Computed values

We ran r2SCAN+rVV10 on the band of the antisymmetric deformation of CH3 bonded to N (mixed with the umbrella of CH3 bonded to N; 8 modes per cell) at the reacting site after the step O-H* + SiMe2(NMe2)2 → O-SiMe(NMe2)2* + CH4 on hydroxylated α-cristobalite SiO2(101) (single silanols, 4.9 OH/nm²) (1.6 nm² surface cell) (remark: such values missed their lab check in r2SCAN+rVV10; the product may have lower forms) and found that its harmonic vibrational frequency (intensity-weighted average) is 1494 cm⁻¹ and its harmonic wavenumber with deuterium substituted for hydrogen is 1072 cm⁻¹.
When a defect pair of a H interstitial defect and a missing Si atom in 4H-silicon carbide (P6_3mc) (4H polytype, charge -2, C1 but nearly Cs symmetry, local vibrational mode: the 2nd highest of 3, a bend or wag of H across its bond to C) is calculated with PBEsol at r2SCAN's lattice, the wave number within the harmonic approximation is 986 cm⁻¹.